MoBr<sub>2</sub> (Cmce) | RPBE//rev-vdW-DF2 (remark: not checked against measurements) | harmonic free energy of formation at 200 °C (from solid Mo and Br2 gas at 1 bar): -0.390 eV/atom | harmonic free energy of formation at 300 °C (from solid Mo and Br2 gas at 1 bar): -0.335 eV/atom | harmonic free energy of formation at 400 °C (from solid Mo and Br2 gas at 1 bar): -0.281 eV/atom
VO3 (C2/m) | RPBE//rev-vdW-DF2 (remark: not checked against measurements; has imaginary modes; open d shells are described poorly without a U) | harmonic free energy of formation at 200 °C (from solid V and O2 gas at 1 bar): -1.535 eV/atom | harmonic free energy of formation at 300 °C (from solid V and O2 gas at 1 bar): -1.473 eV/atom | harmonic free energy of formation at 400 °C (from solid V and O2 gas at 1 bar): -1.411 eV/atom
D8m W<sub>5</sub>Si<sub>3</sub> | r2SCAN+rVV10//rev-vdW-DF2 (remark: not checked against measurements) | harmonic free energy of formation at 200 °C: -0.176 eV/atom | harmonic free energy of formation at 300 °C: -0.178 eV/atom | harmonic free energy of formation at 400 °C: -0.181 eV/atom
epsilon-Ni<sub>3</sub>N | RPBE//rev-vdW-DF2 (remark: not checked against measurements) | harmonic free energy of formation at 200 °C (from solid Ni and N2 gas at 1 bar): 0.226 eV/atom | harmonic free energy of formation at 300 °C (from solid Ni and N2 gas at 1 bar): 0.246 eV/atom | harmonic free energy of formation at 400 °C (from solid Ni and N2 gas at 1 bar): 0.266 eV/atom
Nb<sub>4</sub>O<sub>5</sub> (P4<sub>2</sub>/nmc) | optB88-vdW//rev-vdW-DF2 (remark: not checked against measurements; open d shells are described poorly without a U) | harmonic free energy of formation at 200 °C (from solid Nb and O2 gas at 1 bar): -2.130 eV/atom | harmonic free energy of formation at 300 °C (from solid Nb and O2 gas at 1 bar): -2.074 eV/atom | harmonic free energy of formation at 400 °C (from solid Nb and O2 gas at 1 bar): -2.019 eV/atom
o-SiP | RPBE//rev-vdW-DF2 (remark: not checked against measurements) | harmonic free energy of formation at 200 °C (from solid Si and black phosphorus): -0.176 eV/atom | harmonic free energy of formation at 300 °C (from solid Si and black phosphorus): -0.176 eV/atom | harmonic free energy of formation at 400 °C (from solid Si and black phosphorus): -0.175 eV/atom
L10 PdZn (P4/mmm) | rev-vdW-DF2 (remark: not checked against measurements; counts from a falsely ferromagnetic state of an element) | harmonic free energy of formation at 200 °C: -0.550 eV/atom | harmonic free energy of formation at 300 °C: -0.547 eV/atom | harmonic free energy of formation at 400 °C: -0.544 eV/atom
alpha-quartz SiO<sub>2</sub> (P3<sub>2</sub>21) | RPBE//rev-vdW-DF2 (remark: not checked against measurements) | harmonic free energy of formation at 200 °C (from solid Si and O2 gas at 1 bar): -2.277 eV/atom | harmonic free energy of formation at 300 °C (from solid Si and O2 gas at 1 bar): -2.215 eV/atom | harmonic free energy of formation at 400 °C (from solid Si and O2 gas at 1 bar): -2.152 eV/atom